Simulation summary

At the RPBE//r2SCAN+rVV10 level, the reaction SnH3* + H* → SnH2* + H2(g) (elimination from an adsorbed fragment; the group's H leaves with the other site's H) at neighbouring atoms of two dimers in one row (Ge-SnH3 and Ge-H) on otherwise hydrogen-terminated Si(001) 2x1 surface (2.36 nm² cell) (remark: not checked against measurements; a spin crossing wasn't calculated) shows an activation energy of 1.56 eV and a maximum uphill energy along the full pathway through desorption, from any state to any later one of 1.56 eV.

At the rev-vdW-DF2//r2SCAN+rVV10 level, the reaction O-H* + MoO2Cl2 → O-MoO2Cl* + HCl (first ligand exchange) on amorphous HfO2 with 6.7×10¹⁴ OH/cm² (1.19 nm² cell) (remark: r2SCAN+rVV10 missed its lab check on barriers; one patch of a glass that a learned potential made; the saddle may be that of another motion) shows an energy barrier measured from the adsorbed state of 0.87 eV and a ΔE_TS with reactants at infinite separation as reference of -0.64 eV.

According to HSE06-D3(BJ)//r2SCAN+rVV10, the etch step (*Si)Ge(OH)3 + H2O(g) → *SiH + Ge(OH)4(g) (H2O breaking the last Ge-Si back bond) on Si(111) whose top-layer Si atoms each carry one H (1.15 nm² cell) (remark: r2SCAN+rVV10 missed its lab check on barriers) has an energy barrier from the adsorbed state of 1.96 eV, a saddle-point energy relative to the separated reactants of 1.50 eV and a reverse barrier from the adsorbed products of 1.38 eV.

At the HSE06-D3(BJ)//r2SCAN+rVV10 level, the reaction RuO4 → RuO4* (in which the surface's Si-N bond parts) at a full inhibitor layer of butylamine (bound by BuNH2 → C4H11N*; 1.7 per nm²) on amorphous Si3N4, surface groups: 4.3 NH2/nm² + 4.3 NH/nm² (1.16 nm² cell) (remark: not checked against measurements; from a constrained structure, not a true saddle; its edge-sharing tetrahedra may be unusually reactive; one patch of a glass that a learned potential made; the adsorbed precursor is ionized, so this holds only at about one per cell; the slab has a lower form) shows a reaction barrier from the adsorbed state of 3.64 eV.

At the optB88-vdW//r2SCAN+rVV10 level, the reaction aniline → C6H6N* + H* (by C-H scission, on the surface's metal atoms) on Ru(0001)-(2×2)-O (0.25 ML, hcp sites) (1.01 nm² cell) (remark: r2SCAN+rVV10 missed its lab check on barriers) shows a reaction barrier from the adsorbed state of 1.22 eV and a ΔE‡ relative to the separated reactants of -0.43 eV.

At the r2SCAN+rVV10 level, the reaction Ge2H6 → GeH2(GeH3)* + H* (opening one of the surface's Si-O bonds) on dried amorphous SiO2, with strained, exposed Si and 1.4 free OH per nm² (1.45 nm² cell) (remark: this method missed its lab check on barriers; one patch of a glass that a learned potential made; the slab has a lower form) shows a reaction barrier from the adsorbed state of 0.59 eV and a ΔE‡ relative to the separated reactants of 0.07 eV.

At the rev-vdW-DF2//r2SCAN+rVV10 level, the reaction SiH2Cl2(g) + H* → SiHCl2* + H2(g) (exchange with a surface group; the two bonds swap partners) at a surface Ge atom on hydrogen-terminated Ge(110) surface (1.36 nm² cell) (remark: not checked against measurements) shows an energy barrier measured from the adsorbed state of 2.05 eV, a ΔE_TS with reactants at infinite separation as reference of 1.83 eV, a reverse barrier from the adsorbed products of 2.25 eV and a maximum uphill energy along the full pathway through desorption, from any state to any later one of 2.05 eV.

At the ωB97M-V//r2SCAN+rVV10 level, the reaction O-H* + Ru(C6H6)(chd) → O-Ru(chd)(C6H6·H)* (Ru(C6H6)(chd) = (benzene)(1,3-cyclohexadiene)ruthenium) on amorphous Al2O3 with 7.2 OH per 100 Å² of surface (1.11 nm² cell) (remark: r2SCAN+rVV10 missed its lab check on barriers; a lower path may exist; includes a surface proton's move; one patch of a glass that a learned potential made; the slab has a lower form) shows a reaction barrier from the adsorbed state of 2.45 eV.